With transition-state theory on optB88-vdW//r²SCAN+rVV10, we obtain for the reaction MoCl5 → MoCl4* + Cl* at a full inhibitor layer of aniline (bound by aniline → C6H6N* + ½ H2; 4.5 per nm²), less one molecule per cell, on clean TiN(100) (supercell area 1.78 nm², p_gas = 10 Pa) (remark: not checked against measurements; from a constrained structure, not a true saddle; the top may be a constrained point on the way into the layer; with estimated vibrations) a log10 of the backward rate constant (s⁻¹) at 400 °C of -8.6 and a base-10 logarithm of the reactive sticking coefficient, 400 °C of 0.0.
Calculations on H₂ adsorbed on the Rh(111) surface with 2.5 preadsorbed Cp ligands per nm² (simulation cell of 1.57 nm² in the surface plane) with optB88-vdW//rev-vdW-DF2 (remark: the same calculation in rev-vdW-DF2 missed its lab check on clean surfaces; an adsorbed state may be short-lived; it may split as it lands; the clean surface's cell may differ in width) yield an adsorption energy penalty vs. the clean surface (positive = weaker binding) of 0.25 eV.
With DD-PBE0 on HSE06 geometries, we obtain for a silicon–nitrogen divacancy (V_Si–V_N) in β-trisilicon tetranitride (charge +1, spin 1, on the N site with 3 Si at a mean 1.73 Å, about C1 symmetry, nucleus: Si with 4 N at 1.71 to 1.74 Å, 3.25 Å from the atom with the most spin, mean of 2 alike) a Voronoi atomic spin population ρ of 0.004 electrons.
Calculations on gaseous AlCl(OiPr)⁻ (singlet, anion of: chloro(isopropoxo)aluminium) with ωB97X-D3(BJ) yield a distance between the aluminum and chlorine atoms of 2.337 Å, a distance between the aluminum and oxygen atoms of 1.767 Å and a bond angle ∠(Cl–Al–O) of 99 degrees.